First-principles data

Within DD-r2SCANH, AsSeBr in R3m is found to have a computed minimum direct energy gap of 1.679 eV.